Computed values

We ran PBEsol ΔSCF on r2SCAN+rVV10 geometries on a W atom (bonded to 5 Cl, and to N of the surface) of intact adsorbed WCl5 on TiN(100) (clean surface) (surface coverage 0.86 nm⁻²) (remark: not checked against measurements; about the mean of a spin-split line; less sure for a transition metal in a compound) and found that its work-function-corrected W 4f7/2 binding energy shift vs. W with 6 bonded F neighbours in WF6 vapour (Φ of the adsorbate-free surface added) is -10.26 eV.
We ran PBEsol ΔSCF on r2SCAN+rVV10 geometries on a W atom (in F5W; bonded to 5 F, and to Pt of the surface) of the adsorbed product of the step WF6 → WF5* + F* on bare Pt(111) slab (surface coverage 0.94 nm⁻²) (remark: not checked against measurements; the program warned about the relaxation's electronic state; the product may have lower forms; less sure for a transition metal in a compound) and found that its work-function-corrected W 4f7/2 binding energy shift vs. W with 6 bonded F neighbours in WF6 vapour (Φ of the adsorbate-free surface added) is -4.97 eV.
We ran PBEsol ΔSCF on r2SCAN+rVV10 geometries on a W atom (in F5W; bonded to 5 F, and to 2 O of the surface) of the adsorbed product of the step WF6 → WF5* + F* on HfO2(-111) (monoclinic, clean surface) (surface coverage 0.76 nm⁻²) (remark: not checked against measurements; the product may have lower forms; less sure, as electrons probably drifted into a level that the hole pulls down; less sure for a transition metal in a compound) and found that its W 4f7/2 CLS relative to W coordinated to 6 F in an isolated WF6 molecule is -3.29 eV.
When a W atom (in Cl2OW; bonded to O and 2 Cl, and to 2 Rh of the surface) of reacted WOCl4 (split into Cl2OW (on Rh) and 2 × Cl (on Rh)) on bare Rh(111) (coverage 1.01 per nm²) is calculated with PBEsol ΔSCF on r2SCAN+rVV10 geometries (remark: not checked against measurements; other products may be lower; less sure for a transition metal in a compound), the EB(W 4f7/2) + φ(adsorbate-free surface) − EB(W 4f7/2 of gaseous WOCl4, site bonded to O and 4 Cl) is -4.41 eV.